Simulation summary

| formula | symmetry | functional | result |
|---|---|---|---|
| ZnCu$_4$La$_5$ | P4/mmm, No. 123 | DFT (r2SCAN) | mean Bader charge (La) 1.19 e; mean Bader charge (Cu) -1.22 e; mean Bader charge (Zn) -1.11 e |
| InRu$_2$Y$_2$ | P4/mbm, No. 127 | DFT (r2SCAN) | mean Bader charge (Y) 1.58 e; mean Bader charge (Ru) -1.38 e; mean Bader charge (In) -0.42 e |
| C$_{12}$H$_{16}$Cl$_4$N$_2$O$_6$Pd | P$\bar{1}$, No. 2 | r2SCAN+rVV10 | mean Bader charge (N) -1.35 e; mean Bader charge (H) 0.38 e; mean Bader charge (Pd) 0.67 e; mean Bader charge (C) 0.47 e; mean Bader charge (O) -1.25 e; mean Bader charge (Cl) -0.56 e |
| PbRb$_2$Ge$_2$S$_6$ | C2/c, No. 15 | r2SCAN+rVV10 | mean Bader charge (Rb) 0.84 e; mean Bader charge (Pb) 1.11 e; mean Bader charge (Ge) 1.42 e; mean Bader charge (S) -0.94 e |
| CuNiTe2 | P-4m2 | r2SCAN+rVV10 | mean Bader charge (Cu) 0.15 e; mean Bader charge (Ni) 0.08 e; mean Bader charge (Te) -0.12 e |
| Ga$_3$Pd$_2$Ca | P6/mmm, No. 191 | DFT (r2SCAN) | mean Bader charge (Ca) 1.42 e; mean Bader charge (Pd) -0.87 e; mean Bader charge (Ga) 0.11 e |
| Mg$_3$Sc$_2$Ca | P4/mmm, No. 123 | DFT (r2SCAN) | mean Bader charge (Ca) 1.19 e; mean Bader charge (Sc) 0.85 e; mean Bader charge (Mg) -0.96 e |
| NbOF3 | Cmcm | r2SCAN+rVV10 | mean Bader charge (Nb) 3.07 e; mean Bader charge (O) -1.07 e; mean Bader charge (F) -0.67 e |
| CoTiTaO6 | P42nm | r2SCAN+U | mean Bader charge (Co) 1.60 e; mean Bader charge (Ti) 2.42 e; mean Bader charge (Ta) 3.05 e; mean Bader charge (O) -1.18 e |
| OsTm$_2$B$_6$ | Pbam, No. 55 | DFT (r2SCAN) | mean Bader charge (Tm) 1.69 e; mean Bader charge (Os) -0.15 e; mean Bader charge (B) -0.54 e |
| Ti5CrCo6 | Cmmm | DFT (r2SCAN) | mean Bader charge (Ti) 1.33 e; mean Bader charge (Cr) 0.47 e; mean Bader charge (Co) -1.19 e |
| W$_2$AgSrO$_8$ | P$\bar{1}$, No. 2 | DFT (r2SCAN) | mean Bader charge (Ag) 1.07 e; mean Bader charge (Sr) 1.71 e; mean Bader charge (W) 3.08 e; mean Bader charge (O) -1.12 e |
| Ni$_6$CaSi$_4$ | P$\bar{6}$m2, No. 187 | DFT (r2SCAN) | mean Bader charge (Ca) 1.34 e; mean Bader charge (Ni) -0.36 e; mean Bader charge (Si) 0.20 e |
| PdSe$_2$I$_6$ | P$\bar{1}$, No. 2 | r2SCAN+rVV10 | mean Bader charge (Pd) 0.20 e; mean Bader charge (Se) 0.05 e; mean Bader charge (I) -0.05 e |
| Cr$_2$W$_3$V$_2$ | R$\bar{3}$m, No. 166 | DFT (r2SCAN) | mean Bader charge (V) 0.80 e; mean Bader charge (W) -0.59 e; mean Bader charge (Cr) 0.09 e |
| SnCa$_2$S$_4$ | Cmmm, No. 65 | r2SCAN+rVV10 | mean Bader charge (Ca) 1.53 e; mean Bader charge (Sn) 1.68 e; mean Bader charge (S) -1.18 e |